First-principles data

compound	case	functional	remark	IR intensity per cell with the field normal to the surface [km/mol]
α-cristobalite SiO2(101) slab bearing 4.9 single silanols (≡Si-OH) per square nanometer of surface	band of the Si-O stretch of OH bonded to In and Si (one mode per cell) at the reacting site after the step O-H* + InMe3 → O-InMe2* + CH4, A_cell = 1.6 nm²	DFT-PBEsol	not checked against measurements; the product may have lower forms	55
β-Si3N4(0001) with NH2 and NH coverages of 6.0 and 6.0 nm⁻²	band of the rock of NH2 bonded to Si (3 modes per cell) at the reacting site before the step N-H* + HfCp(NMe2)3 → N-Hf(C5H5)(NMe2)2* + HNMe2, A_cell = 1.5 nm²	r2SCAN+rVV10	not checked against measurements	4.3
otherwise H-terminated Si(001)-2×1	band of the Ge-C stretch of CH3 bonded to Ge (one mode per cell) at the reacting site after the step SiH3CH3(g) → SiH3* + CH3* (at neighbouring atoms of two dimers in one row (bare Ge and bare Ge)), A_cell = 2.4 nm²	r2SCAN+rVV10	not checked against measurements; the product may have lower forms	2.4
hydroxylated monoclinic HfO2(001), with 7.6 bridging OH per nm²	band of the bend of OH bonded to three Hf (the higher in wavenumber of 2 such; one mode per cell) at the reacting site before the step O-H* + O-HfCl3* → (O)2HfCl2* + HCl (earlier: HfCl4 binds at O-H and loses Cl as HCl; one surface proton had also moved), 1.1 nm² cell	r2SCAN+rVV10	not checked against measurements	78
a-InGaZnO4 surface at a coverage of 6.9 OH/nm²	band of the antisymmetric Sn-C stretch of CH3 bonded to Sn (one mode per cell) at the reacting site after the step O-SnMe3* + H2O → O-SnMe2(OH)* + CH4 (earlier: SnMe4 binds at O-H and loses Me as CH4), A_cell = 1.2 nm²	r2SCAN+rVV10	not checked against measurements; one small patch, and a learned potential made the glass; the product may have lower forms	1.6